{"compound": "RbFeTe2", "space_group": "C2/c", "method": "r2SCAN", "ΔE_f [eV atom⁻¹]": -0.66}
{"compound": "Zn₄BiTeSBr", "space_group": "I4̄m2", "method": "r2SCAN+SOC", "ΔE_f [eV atom⁻¹]": -0.26}
{"compound": "Mo₃Ge₂Si₄", "space_group": "C222", "method": "SevenNet-l3i5 (machine-learned potential)", "ΔE_f [eV atom⁻¹]": -0.35}
{"compound": "Ag2AlIn", "space_group": "R3m", "method": "PET-MAD-S 1.6 (machine-learned potential)", "ΔE_f [eV atom⁻¹]": 0.04}
{"compound": "Fe₆Co₂NiPd₃", "space_group": "C2/m", "method": "PET-OMat-S (machine-learned potential)", "ΔE_f [eV atom⁻¹]": 0.02}
{"compound": "YPt₂Al", "space_group": "P6₃/mmc", "method": "rMS-RPBEl", "remark": "doubtful: it includes the strain energy of another functional's geometry", "ΔE_f [eV atom⁻¹]": -1.21}
{"compound": "Cd₃Zn₂SSe₄", "space_group": "R3m", "method": "HSE06", "ΔE_f [eV atom⁻¹]": -0.79}
{"compound": "SrMgTi2SnO8", "space_group": "Cm", "method": "PBEsol", "ΔE_f [eV atom⁻¹]": -2.71}